Computed values

MACE-MPA-0 (machine-learned potential) predicts that Mn5Fe7Co2Ge2 in Pm has a shear modulus (Hill average) of 59.47 GPa, a Young's modulus (Hill average) of 156.7 GPa, a highest zone-centre vibration of the computed cell of 266.4 cm⁻¹, an energy of mixing from Fe6CoGe and Mn6CoGe in the R-3m structure of 31.68 meV/atom, a Poisson's ratio (Hill average) of 0.318 and a longitudinal speed of sound in a polycrystal of 5.229 km/s. Stillinger-Weber (force field) predicts that Cd3HgS4Se2Zn2 in P1 has a shear modulus (Hill average) of 34.35 GPa, a Young's modulus (Hill average) of 88.03 GPa, a highest zone-centre vibration of the computed cell of 426.4 cm⁻¹, an energy of mixing from Cd3Hg3S4Se2 and Zn3Cd3S4Se2 in the P1 structure of -0.553 meV/atom, a Poisson's ratio (Hill average) of 0.281 and a longitudinal speed of sound in a polycrystal of 4.538 km/s. MACE-MPA-0 (machine-learned potential) gives CaGa2Sr5Zn4 in P3m1 a shear modulus (Hill average) of 19.86 GPa, a Young's modulus (Hill average) of 47.84 GPa, a highest zone-centre vibration of the computed cell of 140.0 cm⁻¹, an energy of mixing from Ca3Zn2Ga and Sr3Zn2Ga in the P-3m1 structure of 7.665 meV/atom, a Poisson's ratio (Hill average) of 0.205 and a longitudinal speed of sound in a polycrystal of 3.594 km/s. MACE-MPA-0+D3(BJ) (machine-learned potential) predicts that As3Ga3In3P2Sb in P1 has a shear modulus (Hill average) of 26.65 GPa, a Young's modulus (Hill average) of 70.15 GPa, a highest zone-centre vibration of the computed cell of 324.9 cm⁻¹, an energy of mixing from In3Ga3P2Sb4 and In3Ga3P2As4 in the C222 structure of 7.193 meV/atom, a Poisson's ratio (Hill average) of 0.316 and a Vickers hardness (empirical estimate) of 4.025 GPa. MACE-MPA-0 (machine-learned potential) gives Br4I2PbTh in Cc a shear modulus (Hill average) of 5.58 GPa, a Young's modulus (Hill average) of 14.25 GPa, a highest zone-centre vibration of the computed cell of 198.0 cm⁻¹, an energy of mixing from ThPbI6 and ThPbBr6 in the P-31c structure of -2.027 meV/atom, a Poisson's ratio (Hill average) of 0.278 and a longitudinal speed of sound in a polycrystal of 1.922 km/s. PET-OMat-S (machine-learned potential) gives HfSe4Si in I4_1/a a shear modulus (Hill average) of 26.29 GPa, a Young's modulus (Hill average) of 70.94 GPa, an elastic constant C11 of 144.6 GPa, an elastic constant C12 of 57.15 GPa, an elastic constant C13 of 51.53 GPa and an elastic constant C33 of 104.9 GPa. Stillinger-Weber (force field) predicts that Cd5Hg6Se4Te8Zn in Fmm2 has a shear modulus (Hill average) of 19.11 GPa, a Young's modulus (Hill average) of 50.45 GPa, a highest zone-centre vibration of the computed cell of 280.4 cm⁻¹, an energy of mixing from Hg3Zn3Se2Te4 and Hg3Cd3Se2Te4 in the Pmm2 structure of 1.529 meV/atom, a Poisson's ratio (Hill average) of 0.320 and a longitudinal speed of sound in a polycrystal of 3.208 km/s. PET-OMAD-S (machine-learned potential) predicts that CaMgP2Sr in Cmc2_1 has a shear modulus (Hill average) of 30.58 GPa, a Young's modulus (Hill average) of 74.74 GPa, a Poisson's ratio (Hill average) of 0.222, a longitudinal speed of sound in a polycrystal of 5.399 km/s, a transverse speed of sound in a polycrystal of 3.227 km/s and an elastic Debye temperature of 367.6 K. rev-vdW-DF2 gives SSe7Sn2Zr2 in P3m1 a shear modulus (Hill average) of 21.11 GPa, a Young's modulus (Hill average) of 52.24 GPa, an elastic constant C11 of 107.0 GPa and an elastic constant C12 of 25.80 GPa. r²SCAN gives NbW3 in Immm a shear modulus (Hill average) of 124.9 GPa, a Young's modulus (Hill average) of 326.5 GPa, a Poisson's ratio (Hill average) of 0.307, a longitudinal speed of sound in a polycrystal of 5.230 km/s, a transverse speed of sound in a polycrystal of 2.760 km/s and an elastic Debye temperature of 362.2 K. r²SCAN predicts that GeSi5W3 in C2 has a shear modulus (Hill average) of 154.8 GPa, a Young's modulus (Hill average) of 378.8 GPa, an energy of mixing from WSi2 and WGe2 in the P6222 structure of 17.34 meV/atom, a Poisson's ratio (Hill average) of 0.224, a longitudinal speed of sound in a polycrystal of 6.484 km/s and a transverse speed of sound in a polycrystal of 3.867 km/s. EAM (force field) gives Ta3W2Mo in Cmmm a shear modulus (Hill average) of 97.85 GPa, a Young's modulus (Hill average) of 257.5 GPa and a Poisson's ratio (Hill average) of 0.316. MACE-MPA-0 (machine-learned potential) gives As8Ca3Ni2Pd2Sr in Cm a shear modulus (Hill average) of 20.59 GPa, a Young's modulus (Hill average) of 56.15 GPa, a highest zone-centre vibration of the computed cell of 209.3 cm⁻¹, an energy of mixing from Sr2PdNiAs4 and Ca2PdNiAs4 in the Amm2 structure of 4.181 meV/atom, a Poisson's ratio (Hill average) of 0.363 and a longitudinal speed of sound in a polycrystal of 4.075 km/s. r²SCAN predicts that MgSc2Se4 in P-42m has a shear modulus (Hill average) of 10.98 GPa, a Young's modulus (Hill average) of 29.30 GPa, an elastic constant C11 of 38.60 GPa, an elastic constant C12 of 26.60 GPa, an elastic constant C13 of 24.61 GPa and an elastic constant C33 of 36.34 GPa. PET-OMat-S (machine-learned potential) gives As3BiMg4Rb4 in I4mm a shear modulus (Hill average) of 13.36 GPa, a Young's modulus (Hill average) of 32.64 GPa, a highest zone-centre vibration of the computed cell of 283.6 cm⁻¹, an energy of mixing from RbMgAs and RbMgBi in the P4/nmm structure of 16.40 meV/atom, a Poisson's ratio (Hill average) of 0.222 and a longitudinal speed of sound in a polycrystal of 3.130 km/s. MACE-MPA-0 (machine-learned potential) predicts that CoPt5W2 in Amm2 has a shear modulus (Hill average) of 111.3 GPa, a Young's modulus (Hill average) of 295.9 GPa, a highest zone-centre vibration of the computed cell of 188.1 cm⁻¹, an energy of mixing from WCo3 and WPt3 in the P63/mmc structure of -4.338 meV/atom, a Poisson's ratio (Hill average) of 0.330 and a longitudinal speed of sound in a polycrystal of 4.738 km/s. MEAM (force field) predicts that CoNi3 in P4/mmm has a shear modulus (Hill average) of 94.45 GPa, a Young's modulus (Hill average) of 244.4 GPa, an elastic constant C11 of 343.8 GPa, an elastic constant C12 of 93.50 GPa, an elastic constant C13 of 157.2 GPa and an elastic constant C33 of 276.5 GPa. PET-MAD-S 1.6 (machine-learned potential) gives Ag8AlGa5 in Pm a shear modulus (Hill average) of 18.92 GPa, a Young's modulus (Hill average) of 52.47 GPa, a highest zone-centre vibration of the computed cell of 257.1 cm⁻¹, an energy of mixing from Ag4Al3 and Ag4Ga3 in the R3m structure of 1.118 meV/atom, a Poisson's ratio (Hill average) of 0.387 and a longitudinal speed of sound in a polycrystal of 3.445 km/s. MACE-MPA-0 (machine-learned potential) predicts that BaIrNiZn in R3m has a shear modulus (Hill average) of 23.00 GPa, a Young's modulus (Hill average) of 62.20 GPa, an elastic constant C11 of 169.2 GPa, an elastic constant C12 of 77.71 GPa, an elastic constant C13 of 23.43 GPa and an elastic constant C33 of 93.12 GPa. PET-OMat-S (machine-learned potential) gives Nb4Mn4Ni4AlGa3 in P-43m a shear modulus (Hill average) of 48.58 GPa, a Young's modulus (Hill average) of 134.0 GPa, a highest zone-centre vibration of the computed cell of 315.4 cm⁻¹, an energy of mixing from NbMnNiAl and NbMnNiGa in the F-43m structure of -0.688 meV/atom, a Poisson's ratio (Hill average) of 0.379 and a longitudinal speed of sound in a polycrystal of 5.524 km/s. PET-OMat-S (machine-learned potential) predicts that CoCu in R3m has a shear modulus (Hill average) of 69.48 GPa, a Young's modulus (Hill average) of 182.9 GPa, an elastic constant C11 of 296.7 GPa, an elastic constant C12 of 128.0 GPa, an elastic constant C13 of 88.21 GPa and an elastic constant C33 of 293.6 GPa. HSE06 predicts that Ba3Se3SrTe in Immm has a shear modulus (Hill average) of 22.20 GPa, a Young's modulus (Hill average) of 55.51 GPa, an energy of mixing from Ba4Se3Te and Sr4Se3Te in the I4/mmm structure of 9.319 meV/atom, a Poisson's ratio (Hill average) of 0.250, a longitudinal speed of sound in a polycrystal of 3.703 km/s and a transverse speed of sound in a polycrystal of 2.137 km/s. MACE-MPA-0 (machine-learned potential) gives CMn8N in Fm-3m a shear modulus (Hill average) of 100.5 GPa, a Young's modulus (Hill average) of 245.0 GPa, a highest zone-centre vibration of the computed cell of 666.5 cm⁻¹, an energy of mixing from Mn4N and Mn4C in the Pm-3m structure of -7.921 meV/atom, a Poisson's ratio (Hill average) of 0.218 and a longitudinal speed of sound in a polycrystal of 6.194 km/s. PET-MAD-S 1.6 (machine-learned potential) predicts that AlB5Ga2N8 in R3m has a shear modulus (Hill average) of 174.0 GPa, a Young's modulus (Hill average) of 432.9 GPa, an elastic constant C11 of 502.9 GPa, an elastic constant C12 of 170.3 GPa, an elastic constant C13 of 108.8 GPa and an elastic constant C33 of 780.1 GPa. SevenNet-0 (machine-learned potential) gives yttrium niobate in I4_1/amd a shear modulus (Hill average) of 22.17 GPa, a Young's modulus (Hill average) of 62.70 GPa, an elastic constant C11 of 202.3 GPa, an elastic constant C12 of 80.79 GPa, an elastic constant C13 of 75.83 GPa and an elastic constant C33 of 220.5 GPa. MACE-MPA-0 (machine-learned potential) gives Au8Rh in I4/mmm a shear modulus (Hill average) of 27.56 GPa, a Young's modulus (Hill average) of 77.66 GPa, an elastic constant C11 of 183.8 GPa, an elastic constant C12 of 111.5 GPa, an elastic constant C13 of 131.2 GPa and an elastic constant C33 of 166.3 GPa. PBEsol predicts that IrMgRuTa in F-43m has a shear modulus (Hill average) of 124.9 GPa, a Young's modulus (Hill average) of 317.8 GPa, an elastic constant C11 of 390.5 GPa, an elastic constant C12 of 154.3 GPa, an elastic constant C44 of 129.6 GPa and a Poisson's ratio (Hill average) of 0.273. r²SCAN gives AgCd2GaTe4 in Pm a shear modulus (Hill average) of 12.94 GPa, a Young's modulus (Hill average) of 35.08 GPa, a Poisson's ratio (Hill average) of 0.356, a longitudinal speed of sound in a polycrystal of 3.179 km/s, a transverse speed of sound in a polycrystal of 1.504 km/s and an elastic Debye temperature of 156.9 K. PBEsol gives In3Ni2Sn in Pn-3m a shear modulus (Hill average) of 44.76 GPa, a Young's modulus (Hill average) of 116.1 GPa, a highest zone-centre vibration of the computed cell of 199.4 cm⁻¹, a Poisson's ratio (Hill average) of 0.297, a longitudinal speed of sound in a polycrystal of 4.308 km/s and a transverse speed of sound in a polycrystal of 2.315 km/s. PET-MAD-S 1.6 (machine-learned potential) predicts that Ga5N2P2Sb in R3m has a shear modulus (Hill average) of 46.16 GPa, a Young's modulus (Hill average) of 118.0 GPa, an elastic constant C11 of 139.8 GPa, an elastic constant C12 of 63.46 GPa, an elastic constant C13 of 46.68 GPa and an elastic constant C33 of 214.5 GPa. PET-MAD-S 1.6 (machine-learned potential) predicts that Al4N3P in P3m1 has a shear modulus (Hill average) of 80.06 GPa, a Young's modulus (Hill average) of 204.5 GPa, an elastic constant C11 of 244.9 GPa, an elastic constant C12 of 93.85 GPa, an elastic constant C13 of 99.18 GPa and an elastic constant C33 of 313.5 GPa. Stillinger-Weber (force field) gives Cd5SSe2Te2 in Imm2 a shear modulus (Hill average) of 26.72 GPa, a Young's modulus (Hill average) of 67.94 GPa, a highest zone-centre vibration of the computed cell of 343.1 cm⁻¹, an energy of mixing from Cd5S3Te2 and Cd5Se3Te2 in the Imm2 structure of 1.860 meV/atom, a Poisson's ratio (Hill average) of 0.271 and a longitudinal speed of sound in a polycrystal of 3.872 km/s.